Compound & System & Functional & Remark & Result \\
\hline
bixbyite In2O3 & magnesium–tungsten defect pair (Mg_In–W_In), minimum-energy configuration at every charge state & DD-r²SCAN & not checked against measurements & relaxation volume (charge +2, Fermi level at the valence band top) -5.7 Å³; relaxation volume (charge +2, Fermi level at the conduction band bottom) 5.7 Å³; slope of the formation energy with tensile biaxial strain in the (001) plane (charge +2, Fermi level at the valence band top, minimum over orientations) 54 meV/%; slope of the formation energy with tensile biaxial strain in the (001) plane (charge +2, Fermi level at the valence band top, maximum over orientations) 80 meV/%; slope of the formation energy with tensile strain under uniaxial stress along [110] (charge +2, Fermi level at the valence band top, minimum over orientations) 10 meV/%; slope of the formation energy with tensile strain under uniaxial stress along [110] (charge +2, Fermi level at the valence band top, maximum over orientations) 32 meV/% \\
amorphous phase of In-Ga-Zn-O with 2:1:2 cation stoichiometry & In atom (with a share of the trapped electrons; neighbours O at 2.06, 2.21 and 2.33 Å; nearest metal Ga at 2.70 Å; 2.45 Å from the defect) at interstitial H (charge -1; as a hydroxyl; nearest metals Zn at 2.3 Å, Zn at 2.4 Å, In at 2.4 Å, Zn at 2.5 Å and Ga at 3.3 Å) & r²SCAN & not checked against measurements; a learned potential made the glass; it may ionize in a larger cell; metals trap two of the electrons, and in HSE06 such forms are almost never as stable as charge +1; without the cell's charged background, about 0.2 eV higher per unit of positive charge; with the core hole its sign may differ & initial-state In 1s binding-energy shift (relative to its element's mean in the defect-free film) 0.15 eV; initial-state In 1s binding-energy shift (relative to the same atom without the defect) -0.20 eV \\